Simulation summary

| crystal | functional | result |
|---|---|---|
| As substituting for Si in atomic layer 1 of the interface between amorphous Ti0.50Si0.50 and Si (site 3, coordinated by 4 Ti and 2 Si, sample 7) | PET-MAD (a learned potential, unrelaxed) | E_seg (bulk → site) -0.676 eV |
| S at void site 2 (neighbors: 2 Ti, 4 Ge, 1 Si) in the film of an a-Ti0.50(Si,Ge)0.50/Si0.5Ge0.5 contact (wide sample 4) | PET-MAD (a learned potential, unrelaxed) | E_seg (bulk → site) 2.23 eV |
| sample 26 of the contact of amorphous Ti0.50Si0.50 on silicon with Si replaced by B at plane 3, site 1 (4 Si neighbours) | r2SCAN (our DFT code, unrelaxed) | E_seg (bulk → site) -0.963 eV; electron SBH shift 0.352 eV |
| a-Ti0.50Si0.50/Si contact with Si-site Se in the film (wide sample #4, site #3, neighbors 7 × Ti, 3 × Si) | PET-MAD (a learned potential, unrelaxed) | E_seg (bulk → site) -0.102 eV |
| Al for Si in plane 3 (site 4, with 4 Si as neighbours) at a contact of amorphous Ti0.33Si0.67 on Si, sample 2 | r2SCAN (VASP, relaxed) | E_seg (bulk → site) -0.662 eV; electron SBH shift 0.516 eV; ΔV (doped − undoped) -1.05 Å³ |
| substitutional Sn on Si site 8 (8 Ti and 1 Si neighbors) in the film of the amorphous Ti0.62Si0.38/Si contact (sample 2) | r2SCAN (VASP, relaxed, k points: 4, spin orbit: False) | E_seg (bulk → site) 0.73 eV; electron SBH shift 0.0444 eV; ΔV (doped − undoped) 5.23 Å³ |
| Sn for Si in plane 3 (site 1, with 2 Ge and 2 Si as neighbours) at a contact of amorphous Ti0.50(Si,Ge)0.50 on Si0.5Ge0.5, sample 15 | r2SCAN (VASP, relaxed) | E_seg (bulk → site) 0.0417 eV; electron SBH shift -0.0283 eV; ΔV (doped − undoped) 7.51 Å³ |
| gallium impurity occupying germanium site 8 in plane 5, surrounded by 1 Ge and 3 Si, at an amorphous Ti0.50(Si,Ge)0.50 contact on Si0.5Ge0.5 (wide sample 3) | HSE06+SOC | E_seg (bulk → site) -0.348 eV; electron SBH shift 0.428 eV |
| Se for Ge in the film (site 1, with 4 Ti and 2 Ge as neighbours) at a contact of amorphous Ti0.50(Si,Ge)0.50 on Si0.5Ge0.5, sample 24 | PET-MAD (a learned potential, unrelaxed) | E_seg (bulk → site) -2.52 eV |
| In substituting for Ge in plane 2 (site 3, 2 Ge and 2 Si neighbors) at the a-Ti0.50(Si,Ge)0.50/Si0.5Ge0.5 interface, sample 1 | r2SCAN (VASP, relaxed, spin orbit: False) | E_seg (bulk → site) -0.857 eV; electron SBH shift 0.285 eV; ΔV (doped − undoped) 4.39 Å³ |
| sample 1 of the contact of amorphous Ti0.50Ge0.50 on germanium with Ge replaced by Sb at plane 4, site 1 (4 Ge neighbours) | r2SCAN (VASP, relaxed, spin orbit: False) | E_seg (bulk → site) -0.29 eV; electron SBH shift -0.628 eV; ΔV (doped − undoped) 9.00 Å³ |
| substitutional Sb on Si site 1 (3 Ti and 3 Si neighbors) in the film of the amorphous Ti0.50Si0.50/Si contact (sample 13) | PET-MAD (a learned potential, unrelaxed) | E_seg (bulk → site) -0.47 eV |
| Al substituting for Ge in plane 3 (site 3, 3 Ge and 1 Si neighbors) at the a-Ti0.33(Si,Ge)0.67/Si0.5Ge0.5 interface, sample 4 | HSE06+SOC | E_seg (bulk → site) -1.04 eV; electron SBH shift 0.520 eV |
| Al substituting for Si in atomic layer 2 of the interface between amorphous Hf0.50Si0.50 and Si (site 1, coordinated by 1 Hf and 4 Si, sample 2) | r2SCAN (VASP, relaxed, spin orbit: False) | E_seg (bulk → site) -1.17 eV; electron SBH shift -0.0494 eV; ΔV (doped − undoped) 1.04 Å³ |
| substitutional As on Si site 1 (1 Ge and 3 Si neighbors) in layer 4 of the a-Ti0.50(Si,Ge)0.50/Si0.5Ge0.5 interface (sample 2) | HSE06+SOC | E_seg (bulk → site) -0.401 eV; electron SBH shift -0.517 eV |
| substitutional Ga on Si site 5 (7 Ti and 1 Si neighbors) in the film of the amorphous Ti0.50Si0.50/Si contact (sample 9) | HSE06 (VASP, unrelaxed) | E_seg (bulk → site) -0.697 eV; electron SBH shift 0.0573 eV |